DFT results

1. the gas-phase dissociative ionization e⁻ + BCl(NH2)2 → B(NH2)2 + Cl⁺ + 2 e⁻: ωB97M-V//ωB97X-D3(BJ) (remark: not checked against measurements) thermodynamic threshold (T = 0 K) 18.38 eV
2. gas-phase dissociative ionization e⁻ + SiCl2(PMe3) → SiCl2⁺ + PMe3 + 2 e⁻: PBE0-D3(BJ)//ωB97X-D3(BJ) (remark: not checked against measurements) thermodynamic threshold (T = 0 K) 10.75 eV
3. gas-phase dissociative ionization e⁻ + MgCl(NHMe) → Mg(NHMe)⁺ + Cl + 2 e⁻: ωB97M-V//ωB97X-D3(BJ) (remark: not checked against measurements) thermodynamic threshold (T = 0 K) 11.84 eV
4. dissociative ionization of gaseous WF3(NH2) by electron impact to give WF3 + NH2⁺ + 2 e⁻: CCSD(T)//ωB97X-D3(BJ) (remark: not checked against measurements; a ground state's spin is unsure) thermodynamic threshold (T = 0 K) 14.94 eV
5. dissociative (e,2e) reaction of gas-phase RuHF leading to neutral RuF and the H⁺ ion: r²SCAN-D4//ωB97X-D3(BJ) (remark: not checked against measurements; a ground state's spin is unsure) thermodynamic threshold (T = 0 K) 16.47 eV
6. dissociative electron capture by gaseous RhH(PF3)4 to give Rh(PF3)4⁻ and atomic hydrogen: PBE0-D3(BJ)//ωB97X-D3(BJ) (remark: not checked against measurements) thermodynamic threshold (T = 0 K) -0.69 eV
7. gas-phase dissociative ionization e⁻ + Si(CH2tBu)F3 → Si(CH2tBu)F2 + F⁺ + 2 e⁻: PBE0-D3(BJ)//ωB97X-D3(BJ) (remark: not checked against measurements) thermodynamic threshold (T = 0 K) 24.17 eV
8. gas-phase ion-pair formation e⁻ + AsMe2(NHMe) → AsMe(NHMe)⁺ + CH3⁻ + e⁻: B2GP-PLYP-D3(BJ)//ωB97X-D3(BJ) (remark: not checked against measurements) thermodynamic threshold (T = 0 K) 9.07 eV
9. AlH⁻ formation through loss of neutral NH2 in DEA to gaseous AlH(NH2): B2GP-PLYP-D3(BJ)//ωB97X-D3(BJ) (remark: not checked against measurements) thermodynamic threshold (T = 0 K) 2.99 eV
10. gas-phase dissociative electron attachment e⁻ + GaCl2(NEt2) → GaCl(NEt2) + Cl⁻: PBE0-D3(BJ)//ωB97X-D3(BJ) (remark: not checked against measurements) thermodynamic threshold (T = 0 K) 0.76 eV
11. the gas-phase dissociative electron attachment e⁻ + Mg(vinyl)Cl → MgCl + C2H3⁻: ωB97M-V//ωB97X-D3(BJ) (remark: not checked against measurements) thermodynamic threshold (T = 0 K) 2.42 eV
12. the gas-phase dissociative electron attachment e⁻ + RhF2Cl → RhFCl + F⁻: B2GP-PLYP-D3(BJ)//ωB97X-D3(BJ) (remark: not checked against measurements) thermodynamic threshold (T = 0 K) -0.47 eV
13. electron-impact fragmentation of SbH2F gas into the cation SbH2⁺ and the atomic anion F⁻: CCSD(T)//ωB97X-D3(BJ) (remark: not checked against measurements) thermodynamic threshold (T = 0 K) 9.62 eV
14. gas-phase dissociative electron attachment e⁻ + IrMe(CO) → IrMe⁻ + CO: r²SCAN-D4//ωB97X-D3(BJ) (remark: not checked against measurements) thermodynamic threshold (T = 0 K) 1.52 eV
15. gas-phase ion-pair formation e⁻ + Ru(allyl)I(CO)2 → Ru(allyl)(CO)2⁺ + I⁻ + e⁻: ωB97M-V//ωB97X-D3(BJ) (remark: not checked against measurements) thermodynamic threshold (T = 0 K) 6.35 eV
16. dissociative electron capture by gaseous MoFCl3 to give MoCl3⁻ and atomic fluorine: ωB97M-V//ωB97X-D3(BJ) (remark: not checked against measurements) thermodynamic threshold (T = 0 K) 2.06 eV
17. the gas-phase ion-pair formation e⁻ + RuOI → RuI⁺ + O⁻ + e⁻: PBE0-D3(BJ)//ωB97X-D3(BJ) (remark: not checked against measurements; a ground state's spin is unsure) thermodynamic threshold (T = 0 K) 11.02 eV
18. the gas-phase dissociative electron attachment e⁻ + Si(OH)3(OMe) → Si(OH)2(OMe)⁻ + OH: PBE0-D3(BJ)//ωB97X-D3(BJ) (remark: not checked against measurements) thermodynamic threshold (T = 0 K) 4.38 eV
19. electron-impact fragmentation of WO(OH) gas into the cation W(OH)⁺ and the atomic anion O⁻: r²SCAN-D4//ωB97X-D3(BJ) (remark: not checked against measurements) thermodynamic threshold (T = 0 K) 13.69 eV
20. the gas-phase dissociative ionization e⁻ + GeCl2Br → GeCl2⁺ + Br + 2 e⁻: ωB97M-V//ωB97X-D3(BJ) (remark: not checked against measurements) thermodynamic threshold (T = 0 K) 11.39 eV
21. gas-phase dissociative electron attachment e⁻ + SbMe → Sb⁻ + CH3: B2GP-PLYP-D3(BJ)//ωB97X-D3(BJ) (remark: not checked against measurements) thermodynamic threshold (T = 0 K) 1.06 eV
22. gas-phase DEA reaction SbO2F + e⁻ → SbO2 + F⁻: PBE0-D3(BJ)//ωB97X-D3(BJ) (remark: not checked against measurements) thermodynamic threshold (T = 0 K) 0.29 eV
23. the gas-phase dissociative electron attachment e⁻ + MnH(CO)5 → MnH(CO)4⁻ + CO: B2GP-PLYP-D3(BJ)//ωB97X-D3(BJ) (remark: not checked against measurements) thermodynamic threshold (T = 0 K) -0.59 eV
24. the gas-phase ion-pair formation e⁻ + ReOF4 → ReF4⁺ + O⁻ + e⁻: ωB97M-V//ωB97X-D3(BJ) (remark: not checked against measurements) thermodynamic threshold (T = 0 K) 14.40 eV
25. the gas-phase dissociative ionization e⁻ + SiH3(CH2Ph) → SiH2(CH2Ph) + H⁺ + 2 e⁻: r²SCAN-D4//ωB97X-D3(BJ) (remark: not checked against measurements) thermodynamic threshold (T = 0 K) 17.32 eV
26. gas-phase DEA reaction MoBr(CO)3 + e⁻ → Mo(CO)3 + Br⁻: CCSD(T)//ωB97X-D3(BJ) (remark: not checked against measurements) thermodynamic threshold (T = 0 K) -0.24 eV
27. gas-phase dissociative ionization e⁻ + Ni(CO)3(NMe3) → Ni(CO)2(NMe3)⁺ + CO + 2 e⁻: PBE0-D3(BJ)//ωB97X-D3(BJ) (remark: not checked against measurements; the double hybrid and the other functionals disagree) thermodynamic threshold (T = 0 K) 7.51 eV
28. dissociative (e,2e) reaction of gas-phase ZrOBr leading to neutral ZrO and the Br⁺ ion: r²SCAN-D4//ωB97X-D3(BJ) (remark: not checked against measurements; a ground state's spin is unsure) thermodynamic threshold (T = 0 K) 16.15 eV
29. the gas-phase dissociative electron attachment e⁻ + In(EtCp)Me → InMe⁻ + EtCp: B2GP-PLYP-D3(BJ)//ωB97X-D3(BJ) (remark: not checked against measurements) thermodynamic threshold (T = 0 K) 1.12 eV
30. gas-phase dissociative electron attachment e⁻ + SnMe3(OMe) → SnMe2(OMe)⁻ + CH3: r²SCAN-D4//ωB97X-D3(BJ) (remark: not checked against measurements) thermodynamic threshold (T = 0 K) 0.77 eV
31. gas-phase dissociative electron attachment e⁻ + GeMe3(OtBu) → GeMe3 + OtBu⁻: ωB97M-V//ωB97X-D3(BJ) (remark: not checked against measurements) thermodynamic threshold (T = 0 K) 2.24 eV
32. gas-phase dissociative electron attachment e⁻ + BH2(OMe) → BH2⁻ + OCH3: CCSD(T)//ωB97X-D3(BJ) (remark: not checked against measurements; a ground state's spin is unsure) thermodynamic threshold (T = 0 K) 5.77 eV